With DFT-LDA, we obtain for TaMoS3Se in P3m1 an electronic DOS in a window of about ±0.4 eV centered on the Fermi energy of 0.358 states/eV per atom.
With GGA-PBEsol, we obtain for a (110) slab of zinc blende CdO (slab thickness = 3.6 Å) an E_vac − E_CBM of 4.8 eV.
Calculations on the (001) surface of Ni3Al4 in C2/m (13.6 Å film) with AM05 (remark: doubtful: it includes the strain energy of another functional's geometry) yield a surface energy per unit area of 1.8 J m⁻².
With GGA-PBE, we obtain for a (100) slab of La2NiS4 in I4/mmm (slab thickness = 7.0 Å) a ⟨d_NN⟩ of 2.530 angstrom, a slab thickness between the outermost nuclei of 5.131 angstrom and a separation of the closest pair of atoms of 2.101 angstrom.
With PBE+D3(BJ), we obtain for an ultrathin sheet of InGaSe2 in Cm (2-layer slab) an E_vac − E_CBM of 4.3 eV.
With GGA-PBE, we obtain for Cu2PBr in R3m a unit-cell parameter a of 3.643 angstrom, a cell length c of 21.07 angstrom, a mass density of 4.895 g/cm^3, a ⟨d_NN⟩ of 2.281 angstrom and a separation of the closest pair of atoms of 2.162 angstrom.
Calculations on HfTiSn2S8 in C2/m with GGA-PBE (remark: doubtful: it includes the strain energy of another functional's geometry) yield a ΔE_mix vs. Imma TiSnS4 and Imma HfSnS4 of 2.612 meV/atom.
Calculations on a Se-on-S substitution (Se_S) in B3 CaS (site fraction 1/16) with GGA-PBE yield a substitution energy of 0.3 eV.
With PET-MAD-S 1.6 (machine-learned potential), we obtain for Ga5As4Sb in Cm a bulk elastic modulus of 60 GPa.
With PET-MAD-S 1.6+D3(BJ) (machine-learned potential), we obtain for the (11-20) surface of Ga2AlP2Sb in P3m1 (6.1 Å film) a surface energy per unit area of 0.8 J m⁻².
With GGA-PBE, we obtain for a (110) slab of B1 LiH (slab thickness = 14.2 Å) an E_vac − E_CBM of 1.4 eV.
With GGA-PBE, we obtain for a slab cut parallel to the (10-10) plane of PdAuSn2 (~15 Å thick, outermost Sn replaced by Sb) a calculated electronic band gap of 0.0 eV.